First-principles data

Within PBEsol, Cd6S3SeTe2 (space group P3m1) (-1.5% uniaxial strain along [11-20]) is found to have a total energy per atom referenced to zero strain of 0.789 meV atom⁻¹ and a tension-positive uniaxial stress of -0.582 GPa.
monoclinic Al3As5Ga3Sb (space group Cm) ((001) in-plane biaxial strain of +2%, no out-of-plane cell relaxation) was studied in PBE, where its total energy per atom referenced to zero strain equals 8.903 meV atom⁻¹ and its average of the two in-plane principal stresses (tension taken as positive) equals 2.784 GPa.
Within PBE, Hg2Nb2O7 (space group Fd-3m) (+1% biaxial strain in the (001) plane) (remark: doubtful: it includes the strain energy of another functional's geometry) is found to have a total energy per atom referenced to zero strain of -3.428 meV atom⁻¹.
Within LDA, Ga2In2AsSb3 (space group Pm) (-3% biaxial strain in the (100) plane) is found to have a total energy per atom referenced to zero strain of 19.82 meV atom⁻¹ and an average of the two in-plane principal stresses (tension taken as positive) of -3.762 GPa.
Within PET-OMat-S (machine-learned potential), α-trisilicon tetranitride (space group P31c) (+0.8% equibiaxial strain in (10-10)) is found to have a total energy per atom referenced to zero strain of 1.882 meV atom⁻¹ and an average of the two in-plane principal stresses (tension taken as positive) of 3.555 GPa.
Within r²SCAN, InGaPAs (space group Pm) (-1.5% biaxial strain in the (100) plane) is found to have a total energy per atom referenced to zero strain of 5.471 meV atom⁻¹ and an average of the two in-plane principal stresses (tension taken as positive) of -2.462 GPa.
tetragonal MoNTa (space group P4/nmm) (+0.8% uniaxial strain parallel to [100]) was studied in PET-MAD-S 1.6 (machine-learned potential), where its total energy per atom referenced to zero strain equals 0.768 meV atom⁻¹ and its tension-positive uniaxial stress equals 2.548 GPa.
monoclinic O8ScTa2Y (space group C2) (+1% equibiaxial strain in (001)) was studied in PBE, where its total energy per atom referenced to zero strain equals 1.357 meV atom⁻¹ and its average of the two in-plane principal stresses (tension taken as positive) equals 2.126 GPa.
Within PBE, trigonal ordered Cd0.5Zn0.5Se0.5Te0.5 (space group P3m1) (-1.5% uniaxial strain parallel to [1-100]) is found to have a total energy per atom referenced to zero strain of 1.109 meV atom⁻¹ and a tension-positive uniaxial stress of -0.758 GPa.
Hf2Nb3CN4 (space group Cm) (+1.5% shear strain between [001] and [010]) was studied in PET-MAD-S 1.6 (machine-learned potential), where its total energy per atom referenced to zero strain equals 1.514 meV atom⁻¹ and its shear stress equals 2.802 GPa.
cubic Al2Mg (space group Fd-3m) ((001) in-plane biaxial strain of +1.5%, no out-of-plane cell relaxation) was studied in MACE-MPA-0 (machine-learned potential), where its total energy per atom referenced to zero strain equals 3.413 meV atom⁻¹ and its average of the two in-plane principal stresses (tension taken as positive) equals 1.861 GPa.
Within MACE-MPA-0 (machine-learned potential), trigonal CrMoN2 (space group P-3m1) ((11-20) in-plane biaxial strain of -2.25%, no out-of-plane cell relaxation) is found to have a total energy per atom referenced to zero strain of 30.77 meV atom⁻¹ and an average of the two in-plane principal stresses (tension taken as positive) of -24.89 GPa.
Within GFN1-xTB (tight binding), a two-dimensional (2D) nanosheet of ordered Ta0.5Nb0.5MoSe4 (+1.5% in-plane uniaxial strain perpendicular to the shortest lattice vector) is found to have a total energy per atom referenced to zero strain of 1.522 meV atom⁻¹ and a 2D uniaxial stress σ (positive in tension) of 1.004 N/m.
Within PET-MAD-S 1.6 (machine-learned potential), trigonal Cl2INa3 (space group P-3m1) (+2.4% equibiaxial strain in (0001)) is found to have a total energy per atom referenced to zero strain of 3.488 meV atom⁻¹ and an average of the two in-plane principal stresses (tension taken as positive) of 0.878 GPa.
Within Tersoff (force field), 4H-carborundum (space group P6_3mc) (+4.5% equibiaxial strain in (0001)) is found to have a total energy per atom referenced to zero strain of 70.44 meV atom⁻¹ and an average of the two in-plane principal stresses (tension taken as positive) of 22.21 GPa.
tetragonal PtRu (space group P4/mmm) (+1.6% equibiaxial strain in (001)) was studied in r²SCAN (remark: doubtful), where its total energy per atom referenced to zero strain equals 9.745 meV atom⁻¹.